We ran r2SCAN shifted to the HSE06 gap on Sr3N2 (space group R-3c) and found that its refractive index at 589 nm (across c) is 2.74 and its refractive index at 589 nm (along c) is 3.04.

When monoclinic SrInNbO₅ (space group #15) is calculated with r2SCAN shifted to the HSE06 gap, the refractive index at 589 nm (along b) is 2.03, the refractive index at 589 nm (nearly perpendicular to the bc plane) is 2.05 and the refractive index at 589 nm (at 6° from c) is 2.09.

When tetragonal Cs₂AgAuH₆ (space group #139) is calculated with r2SCAN shifted to the HSE06 gap, the refractive index at 589 nm (across c) is 2.19 and the refractive index at 589 nm (along c) is 1.94.

When rhombohedral Mg₂CoNpO₆ (space group #146) is calculated with r2SCAN+U shifted to the HSE06 gap, the refractive index at 589 nm (across c) is 2.23 and the refractive index at 589 nm (along c) is 2.25.

When Ca2MgReN4 (space group Pmn21) is calculated with r2SCAN shifted to the HSE06 gap, the refractive index at 589 nm (along a) is 2.05, the refractive index at 589 nm (along b) is 2.12 and the refractive index at 589 nm (along c) is 2.33.

We ran r2SCAN+rVV10 shifted to the HSE06 gap on tetragonal Ca₄Bi₂S (space group #139) and found that its refractive index at 589 nm (across c) is 3.77 and its refractive index at 589 nm (along c) is 3.86.

When tetragonal PaP₂S₆ (space group #84) is calculated with r2SCAN+rVV10 shifted to the HSE06 gap, the refractive index at 589 nm (across c) is 2.31 and the refractive index at 589 nm (along c) is 2.46.

When hexagonal Y₄C₂SeS (space group #187) is calculated with r2SCAN shifted to the HSE06 gap, the refractive index at 589 nm (across c) is 3.09 and the refractive index at 589 nm (along c) is 3.52.

We ran r2SCAN+rVV10 shifted to the HSE06 gap on C2H8N6O2 (space group Pna21) and found that its refractive index at 589 nm (along a) is 1.71, its refractive index at 589 nm (along b) is 1.60 and its refractive index at 589 nm (along c) is 1.62.

We ran r2SCAN shifted to the HSE06 gap on monoclinic K₃Nd₂HoO₆ (space group #12) and found that its refractive index at 589 nm (perpendicular to the ab plane) is 1.80, its refractive index at 589 nm (along a) is 1.89 and its refractive index at 589 nm (along b) is 1.89.

When orthorhombic stannous carbonate (space group #62) is calculated with r2SCAN+rVV10 shifted to the HSE06 gap, the refractive index at 589 nm (along a) is 1.85, the refractive index at 589 nm (along b) is 2.15 and the refractive index at 589 nm (along c) is 2.01.

We ran r2SCAN+rVV10 shifted to the HSE06 gap on monoclinic C₈H₂₂I₆N₂Pb (space group #14) and found that its refractive index at 589 nm (along b) is 2.03, its refractive index at 589 nm (at 18° from c) is 2.06 and its refractive index at 589 nm (at 20° from a) is 2.15.

When orthorhombic Ca₃PdSb₂ (space group #62) is calculated with r2SCAN+rVV10 shifted to the HSE06 gap, the refractive index at 589 nm (along a) is 3.77, the refractive index at 589 nm (along b) is 3.99 and the refractive index at 589 nm (along c) is 3.49.

When trigonal Rb₃PbMg₂Cl₉ (space group #164) is calculated with r2SCAN shifted to the HSE06 gap with spin–orbit coupling, the refractive index at 589 nm (across c) is 1.78 and the refractive index at 589 nm (along c) is 1.80.

When trigonal KErSnBr₆ (space group #149) is calculated with r2SCAN+rVV10 shifted to the HSE06 gap, the refractive index at 589 nm (across c) is 2.03 and the refractive index at 589 nm (along c) is 1.95.

When CaMgB2O5 (space group P21/c) is calculated with r2SCAN shifted to the HSE06 gap, the refractive index at 589 nm (along b) is 1.65, the refractive index at 589 nm (at 18° from c) is 1.67 and the refractive index at 589 nm (at 30° from a) is 1.69.

When Y6NpO12 (space group R-3) is calculated with r2SCAN shifted to the HSE06 gap, the refractive index at 589 nm (across c) is 2.03 and the refractive index at 589 nm (along c) is 1.97.

We ran r2SCAN+rVV10 shifted to the HSE06 gap on tetragonal NpP₂S₆ (space group #84) and found that its refractive index at 589 nm (across c) is 2.60 and its refractive index at 589 nm (along c) is 2.92.

We ran r2SCAN shifted to the HSE06 gap on tetragonal Na₂ZnV₂O₇ (space group #113) and found that its refractive index at 589 nm (across c) is 1.86 and its refractive index at 589 nm (along c) is 1.90.

We ran r2SCAN+rVV10 shifted to the HSE06 gap on Bi3AsS3 (space group P21/m) and found that its refractive index at 589 nm (along b) is 4.12, its refractive index at 589 nm (along a) is 4.52 and its refractive index at 589 nm (perpendicular to the ab plane) is 5.11.

When NaTl2AgI4 (space group P2/m) is calculated with r2SCAN+rVV10 shifted to the HSE06 gap, the refractive index at 589 nm (along b) is 2.44, the refractive index at 589 nm (along a) is 2.44 and the refractive index at 589 nm (perpendicular to the ab plane) is 2.59.

When Na2PaSb2Se6 (space group C2/m) is calculated with r2SCAN+rVV10 shifted to the HSE06 gap, the refractive index at 589 nm (perpendicular to the ab plane) is 2.80, the refractive index at 589 nm (along b) is 3.35 and the refractive index at 589 nm (along a) is 3.41.

We ran r2SCAN shifted to the HSE06 gap on orthorhombic yttrium sulfofluoride (space group #62) and found that its refractive index at 589 nm (along a) is 1.95, its refractive index at 589 nm (along b) is 2.02 and its refractive index at 589 nm (along c) is 2.35.

We ran r2SCAN+U shifted to the HSE06 gap on monoclinic Fe₂Ti₂O₇ (space group #12) and found that its refractive index at 589 nm (at 25° from c) is 2.16, its refractive index at 589 nm (along b) is 2.20 and its refractive index at 589 nm (at 14° from a) is 2.27.